{"compound": "CF3C(O)O* dissociation to CF3CO* + O* at the (211) surface of rhodium", "method": "non-spin-polarized r2SCAN+rVV10//rev-vdW-DF2 in VASP", "remark": "the same calculation in rev-vdW-DF2 missed its lab check; these minima needn't be the lowest", "ETS − E_min, with min the local minimum just before the transition state [eV]": 0.405, "activation energy for the back reaction from the local minimum just after the saddle point [eV]": 0.551}
{"compound": "amorphous InGaZnO4 with a low mass density of 5.53 g cm⁻³", "system": "O atom (bonded to 1 In, 1 Ga and 2 Zn; 3.26 Å from the defect) at an O vacancy (charge +2; the missing O was bonded to 3 In; nearest metals In at 2.3 Å, In at 2.4 Å, In at 3.0 Å, Ga at 3.5 Å and In at 3.6 Å)", "method": "HSE06 on r2SCAN geometries", "remark": "such values missed their lab check; a learned potential made the glass; includes a lasting rearrangement of the glass", "¹⁷O quadrupole coupling constant (C_Q) [MHz]": -2.27}
{"compound": "a Si dangling bond (backed by two Si and one O) near the interface of Al2O3 on Si(001)", "system": "0.6 Å into the Si from interface 1, the upper (001) face of Si against Al2O3, total charge 0, reaction: Si-H → H in one of that atom's back bonds", "method": "r2SCAN meta-GGA", "remark": "one path at one site in one model; only H's modes are counted, with one too many at the saddle; the same calculation in HSE06 missed its lab check", "zero-point energy contribution to the forward reaction barrier for hydrogen (¹H) [eV]": -0.049, "zero-point energy of the transition state minus that of the reactant state, with deuterium [eV]": -0.035, "zero-point shift of the backward barrier, protium [eV]": -0.019, "ΔZPE of the reverse barrier with deuterium [eV]": -0.014, "ZPE correction to ΔE_rxn with ordinary hydrogen (protium) [eV]": -0.030, "ΔZPE of reaction for D [eV]": -0.021}
{"compound": "gas-phase dissociative electron attachment e⁻ + TiMe2 → TiMe + CH3⁻", "method": "B2GP-PLYP-D3(BJ)//ωB97X-D3(BJ)", "remark": "not checked against measurements", "thermochemical threshold at 0 K [eV]": 2.71}